{"formula": "wurtzite gallium nitride", "case": "defect pair of calcium replacing gallium and fluorine replacing nitrogen, charge 0, spin 1/2, about C1 symmetry, nucleus: N with 4 Ga at 1.93 to 1.96 Å, 1.96 Å from the atom with the most spin, the lower in isotropic coupling's size of 2 such", "xc": "HSE", "remark": "this charge is never the stable one", "¹⁴N Fermi contact hyperfine constant [MHz]": 36.8, "nitrogen-14 anisotropic hyperfine parameter (A∥ − a)/2 [MHz]": 3.81, "¹⁴N NQCC [MHz]": 0.18, "EFG asymmetry parameter η": 0.81, "Voronoi spin population of the atom [electrons]": 0.086, "l = 0 projected spin population in the atom's PAW sphere [electrons]": 0.012}
{"formula": "silanol-terminated SiO₂(101) in the α-cristobalite structure, α_OH = 4.9 OH/nm² (single silanols only)", "case": "reaction O-Mn(iPr-amd)* + N2H4 → O-Mn(NHNH2)* + HiPr-amd (co-reactant's ligand exchange; following O-H* + Mn(iPr-amd)2 → O-Mn(iPr-amd)* + HiPr-amd; the grafted Mn is bonded to one O and one OH of the surface; iPr-amd = N,N'-diisopropylacetamidinato), surface supercell of 1.63 nm²", "xc": "rev-vdW-DF2//r2SCAN+rVV10", "remark": "not checked against measurements", "pre-reaction adsorption energy, negative when bound [eV]": -1.09, "reaction energy ΔE, separated reactants → separated products [eV]": 0.67, "energy change from separated reactants to products still adsorbed on the surface [eV]": -0.60, "desorption energy of the gaseous product [eV]": 1.27}
{"formula": "gas-phase ion-pair formation e⁻ + Si(OMe)3(dmae) → Si(OMe)3⁻ + dmae⁺ (rearranged) + e⁻", "case": "dmae: 2-dimethylaminoethoxo", "xc": "PBE0-D3(BJ)//ωB97X-D3(BJ)", "remark": "not checked against measurements", "thermochemical threshold at 0 K [eV]": 8.55}
{"formula": "aqueous oxidation of the Si-Si bond of Si(NH2)3-SiH3 (a cluster model of silicon-rich nitride) by HO2⁻", "case": "1 M etchant, +3 explicit H2O, multi-step oxidation", "xc": "LC-ωPBE-D3(BJ)/SMD//B3LYP-D4", "remark": "this method missed its lab check", "relative Gibbs energy of the pre-reactive complex (25 °C, separated reactants as zero) [kJ/mol]": 19.9, "free energy of the Si–O bond-forming transition state TS1 relative to the isolated reactants at 25 °C [kJ/mol]": 41.9, "Gibbs free energy of the intermediate (adduct) relative to the separated reactants at 25 °C [kJ/mol]": 29.0, "ΔG‡ of TS2 measured from the separated reactants at 25 °C (Si–O formation with Si–Si and O–O scission) [kJ/mol]": 50.2, "relative Gibbs energy of the post-reaction complex (25 °C, separated reactants as zero) [kJ/mol]": -532.7}
{"formula": "zinc blende indium phosphide", "sg": "F4̄3m", "case": "defect pair of tin replacing indium and a phosphorus vacancy defect, charge +1, spin 1/2, about Cs symmetry, nucleus: In with 3 P at 2.55 to 2.58 Å, with the most spin, mean of 2 alike", "xc": "HSE", "remark": "this charge is never the stable one; the isotropic part lacks core polarization", "¹¹⁵In hyperfine A-tensor eigenvalue with the smallest absolute value [MHz]": 799, "intermediate-magnitude principal value of the ¹¹⁵In hyperfine tensor [MHz]": 806, "largest-magnitude principal component of the indium-115 hyperfine interaction [MHz]": 952}
{"formula": "In-Zn-O in the amorphous phase (In:Zn at. ratio 1:1)", "case": "In atom (bonded to 5 O and 1 H; to 5 O without the defect; 2.07 Å from the defect) at an O vacancy holding two H (charge 0; as two H on metals; the missing O was bonded to 3 In and 1 Zn; nearest metals Zn at 1.9 Å, In at 2.1 Å, In at 2.2 Å, In at 2.8 Å and In at 3.0 Å)", "xc": "HSE06 on r2SCAN geometries", "remark": "such values missed their lab check, which had only other elements; a learned potential made the glass", "¹¹⁵In quadrupolar coupling constant C_Q [MHz]": -131}
{"formula": "non-crystalline In–Ga–Zn oxide with [In]:[Ga]:[Zn] = 1:2:1", "case": "In atom (bonded to 4 O; to 5 O without the defect; 2.88 Å from the defect) at an O vacancy (charge +2; the missing O was bonded to 1 In, 1 Ga and 1 Zn; nearest metals Zn at 2.4 Å, Ga at 2.8 Å, In at 2.9 Å, Ga at 3.1 Å and Ga at 3.2 Å)", "xc": "LAK on r2SCAN geometries", "remark": "such values missed their lab check, which had only other elements; a learned potential made the glass; the sign means little, as η is near 1", "¹¹⁵In quadrupolar coupling constant C_Q [MHz]": -190}
{"formula": "Rh in place of one Ti atom 3.8 Å below the Si/Ti-terminated Ti5Si3(0001) surface", "xc": "rev-vdW-DF2", "remark": "this method missed its lab check on pure metals", "ΔE_sub (Rh from Rh(s), Ti to Ti(s)) [eV]": -0.20}
{"formula": "reaction Co(EtCp)2(g) + 5 (CH3)3CNH2(g) → Co(s) + 5 CH3C(CH2)NH2(g) + 19/2 C2H4(g)", "xc": "ωB97M(2) with measured sublimation enthalpies", "remark": "the same calculation in ωB97M-V missed its lab check", "enthalpy change of the reaction at 298 K [eV]": 12.22}
{"formula": "beta-Si3N4", "sg": "P63/m", "case": "interstitial P, charge +2, 1 unpaired electron, no free-carrier scattering, 1e20 defects/cm³, averaged over directions", "xc": "HSE06 (partly with r2SCAN force constants) + T-matrix and Boltzmann transport", "remark": "the same calculation in r2SCAN missed its lab check on dopants that give free carriers; the defect's scattering is probably a little low; leaves out scattering by the defect's spin or reorientation; this method makes the pure crystal's conductivity far too high; a defect's relative effect may be much too large", "relative lowering of the 300 K lattice thermal conductivity [%]": 50}
{"formula": "hafnium silicate", "sg": "I4₁/amd", "case": "defect pair of a silicon-on-hafnium antisite and a silicon-on-hafnium antisite, charge +2, spin 1, about C1 symmetry, nucleus: O with 1 Si at 1.67 Å and 1 Hf at 2.16 Å, 2.84 Å from the atom with the most spin", "xc": "r2SCAN on HSE06 geometries", "¹⁷O quadrupole coupling constant [MHz]": -11.8, "Voronoi spin population of the atom [electrons]": 0.741}
{"formula": "amorphous In-Ga-Zn oxide (In:Ga:Zn = 3:2:1)", "case": "In atom (with a share of the trapped electrons; neighbours O at 2.15, 2.18 and 2.33 Å; nearest metal In at 3.02 Å; 4.11 Å from the defect) at an O vacancy holding one H (charge -1; as H on metal; the missing O was bonded to 1 In, 1 Ga and 2 Zn; nearest metals Ga at 1.8 Å, Zn at 2.1 Å, In at 2.4 Å, Zn at 2.7 Å and Ga at 3.2 Å)", "xc": "r2SCAN ΔSCF", "remark": "not checked against measurements; a learned potential made the glass; it may ionize in a larger cell; metals trap two of the electrons, and in HSE06 such forms are almost never as stable as charge +1; without the cell's charged background, about 0.2 eV higher per unit of positive charge", "In 3d BE shift vs. mean In BE of the defect-free film [eV]": -0.72}
{"formula": "dititanium nitride", "sg": "P4₂/mnm", "case": "helium interstitial migration, [001] direction (fastest transport), He partial pressure 1 bar, extrapolated from infinite dilution, compounds not considered", "xc": "RPBE + harmonic transition-state theory on rescaled r2SCAN geometries and vibrations", "remark": "not checked against measurements; in at least one functional the barrier is too small to resolve; rough, as the barrier is comparable to kT", "log₁₀ of the permeability Φ (atoms m⁻¹ s⁻¹) at 100 °C": -28.6, "log₁₀ of the permeability Φ (atoms m⁻¹ s⁻¹) at 400 °C": -8.6, "log₁₀ of the permeability Φ (atoms m⁻¹ s⁻¹) at 800 °C": 0.6}
{"formula": "initially bare Pd(111), after adsorbing 1.3 F per nm²", "case": "removal of one surface atom as Pd(g), 0.79 nm² cell", "xc": "RPBE//r2SCAN+rVV10", "remark": "not checked against measurements; an upper bound; its electronic state is in doubt; r2SCAN+rVV10's magnetism here may be an artefact", "ΔE_removal at the most favorable site found, with any ligands drawn from the surface [eV]": 3.49}
{"formula": "rutile GeO2 (P42/mnm) with Nb on 2.08% of the Ge sites (7.5×10²⁰ cm⁻³)", "case": "periodic array of neutral dopants, at the undoped r2SCAN lattice, no spin-orbit coupling", "xc": "TASK on r2SCAN geometries", "remark": "not checked against measurements", "Nb character of the CBM [%]": 0.2, "conduction band edge spin splitting (minority minus majority) [eV]": 0.007}
{"formula": "otherwise H-saturated 4H-SiC(0001)", "case": "reaction H(g) + NH2* → NH* + H2(g) (abstraction by a radical) at a surface Si atom, H* on an Si next to the site, 0.98 nm² cell", "xc": "r2SCAN+rVV10", "zero-point vibrational energy (ZPVE) correction to the barrier height, measured from the adsorbed state [eV]": -0.04, "change in the transition-state energy on including ZPE, versus separated reactants [eV]": -0.02, "zero-point energy correction to the adsorption energy before reaction [eV]": 0.02}
{"formula": "bare Ge(111)-(2×2) surface with adatoms", "case": "reaction PH2C(CH3)3(g) → PH2* + C(CH3)3* (dissociative adsorption; PH2 goes to the Ge rest atom and C(CH3)3 to the Ge adatom) at an adatom and the nearest rest atom (bare Ge and bare Ge), surface supercell of 1.66 nm²", "xc": "r2SCAN+rVV10", "zero-point vibrational energy (ZPVE) correction to the barrier height, measured from the adsorbed state [eV]": -0.05, "change in the transition-state energy on including ZPE, versus separated reactants [eV]": -0.01, "zero-point energy correction to the adsorption energy before reaction [eV]": 0.03}
{"formula": "In-Ga-O in the amorphous phase (In:Ga at. ratio 2:1)", "case": "Ga atom (bonded to 4 O; 3.39 Å from the defect) at an O vacancy (charge +2; the missing O was bonded to 2 In and 2 Ga; nearest metals In at 1.8 Å, Ga at 2.1 Å, In at 2.2 Å, Ga at 2.6 Å and Ga at 3.4 Å)", "xc": "r²SCAN", "remark": "such values missed their lab check; a learned potential made the glass; includes a lasting rearrangement of the glass", "nuclear quadrupole coupling constant C_Q of ⁷¹Ga [MHz]": 19.8, "EFG asymmetry parameter η": 0.75}
{"formula": "zinc-blende GaAs", "sg": "F-43m", "case": "interstitial Fe, net spin 4 μB at charge +2 and 3 μB at charge +1, in a metastable form at charge +1", "xc": "DD-r2SCAN", "trap level E_t − E_v (2+/+) [eV]": 0.32, "trap depth E_c − E_t (2+/+) [eV]": 1.02}
{"formula": "HF-induced splitting of Ti(OH)₃-OTi(OH)₃ (TiO₂ model cluster) at its Ti–O bond under aqueous conditions", "case": "with 3 extra explicit water molecules and 1 M etchant, route where the new group first attaches to the metal", "xc": "ωB97M-V/C-PCM//B3LYP-D4", "remark": "this method missed its lab check; the metal has fewer neighbors than in many solids, so may react far more easily than its film; the metal may hold too few waters; ωB97M-V's barriers on metals are below measured ones; forms with a further bridge, which can be much lower, were left out", "log10(k_Eyring/s⁻¹) per bond at 25 °C with 1 mol/L etchant": 3.2}
{"formula": "trinickel silicide", "sg": "Pm3̄m", "case": "one Ar atom captured by the Si monovacancy", "xc": "r²SCAN", "remark": "not checked against measurements; the lowest interstitial has a host atom off its site, which may take a high barrier to reach; in the undisturbed crystal it would dissolve less, bind to vacancies more strongly and perhaps move faster; the small cell strains the interstitial, raising its energy", "log10 of the vacancy concentration per host atom required to trap 50% of the Ar at 100 °C": -87.9, "log10 of the vacancy concentration per host atom required to trap 50% of the Ar at 400 °C": -48.3, "log10 of the vacancy concentration per host atom required to trap 50% of the Ar at 800 °C": -29.9}
{"formula": "the gas-phase dissociative ionization e⁻ + In(NMe2)3 → In(NMe2)2 + NMe2⁺ (rearranged) + 2 e⁻", "xc": "B2GP-PLYP-D3(BJ)//ωB97X-D3(BJ)", "remark": "not checked against measurements", "thermochemical threshold at 0 K [eV]": 8.07}
{"formula": "the reaction SiH4* → SiH3* + H* on Si-terminated MnP-type RhSi(011) (axes b < a < c) precovered with 4.4 CH2CHCH2 per nm²", "case": "1.58 nm² cell", "xc": "RPBE//rev-vdW-DF2", "remark": "the saddle has no imaginary mode on a rigid slab; the saddle is mainly another motion than the bond's breaking; it binds differently on the clean surface", "ΔΔE_TS (covered − clean, each vs. gas phase) [eV]": 1.38}
{"formula": "argutite (germanium dioxide)", "case": "sulfur interstitial migration, path: the lowest for long-range travel along one line, charge +2", "xc": "r²SCAN", "remark": "a rival form or path lies close; not checked against measurements", "migration barrier at a hydrostatic volumetric strain of -1.5% [eV]": 2.405, "migration barrier at a hydrostatic volumetric strain of +1.5% [eV]": 2.340, "hopping barrier for (001) biaxial strain of -2% [eV]": 2.725, "hopping barrier for (001) biaxial strain of +2% [eV]": 1.876, "migration energy at -1% strain under uniaxial stress along [100], most favorable orientation [eV]": 2.451, "migration energy at +1% strain under uniaxial stress along [100], most favorable orientation [eV]": 2.339}